Simulation summary

| Compound | Symmetry | System | Functional | Remark | Result |
|---|---|---|---|---|---|
| monoclinic SbBr3 | C2/m, No. 12 | under uniaxial strain of -2.4% in the [100] direction, other dimensions fixed | PBE+D3(BJ) | - | mean distance to the nearest neighbour 2.819 Å; shortest distance from Sb to its first shell of neighbours 2.816 Å; longest distance from Sb to its first shell of neighbours 2.828 Å |
| trigonal MnNbAs2 | P-3m1, No. 164 | lattice fixed to that of MnNbSb2 | PBE | - | mean distance to the nearest neighbour 2.771 Å; mean distance from the As site to its 6 nearest neighbours 2.772 Å |
| cubic YSe | Fm-3m, No. 225 | lattice fixed to that of YTe | r²SCAN | - | mean distance to the nearest neighbour 3.083 Å; mean distance from the Se site to its 6 nearest neighbours 3.083 Å |
| Al3Sn | Pm-3n | on the lattice of Zr3Sn | PBEsol | - | mean distance to the nearest neighbour 2.867 Å; mean distance from the Al site to its 14 nearest neighbours 3.236 Å |
| NiAs-type TiS | - | under uniaxial strain of +1.6% in the [0001] direction, other dimensions fixed | PBEsol | - | mean distance to the nearest neighbour 2.467 Å; shortest distance from S to its first shell of neighbours 2.467 Å; longest distance from S to its first shell of neighbours 2.467 Å |
| rhombohedral ScAlN2 | R-3m, No. 166 | +2% biaxial strain parallel to (11-20), zero out-of-plane strain | PBE | - | mean distance to the nearest neighbour 2.147 Å; shortest distance from N to its first shell of neighbours 2.117 Å; longest distance from N to its first shell of neighbours 2.247 Å |
| t-HfO2 | - | 2 GPa | PBE | doubtful | mean distance to the nearest neighbour 2.081 Å; mean distance from the Hf site to its 4 nearest neighbours 2.081 Å |
| tetragonal In2BAlN4 | I-4, No. 82 | +2% biaxial strain parallel to (001), zero out-of-plane strain | PBEsol | - | mean distance to the nearest neighbour 1.807 Å; shortest distance from In to its first shell of neighbours 2.174 Å; longest distance from In to its first shell of neighbours 2.229 Å |